First-principles data

SevenNet-l3i5 (machine-learned potential) gives YGa₃O₆ [R3, rhombohedral] an energy of mixing ΔE_mix (reference states: Y₂O₃ and Ga₂O₃, both in space group R3̄c) of 38.87 meV/atom.